Calculated properties

Q: What does DFT-LDA give for AuCaSi in P-6m2 (at the lattice parameters of SrAuSi)?
A: The density of states N(E) averaged over approximately E_F ± 0.2 eV is 0.480 states/eV per atom and the avg. Fermi velocity v_F is 6.389 10⁵ m/s.

Task: estimate the HSE06 hybrid DFT result for YCO in C2/m (on the lattice of LaCO).
Answer: computed lowest direct bandgap 4.834 eV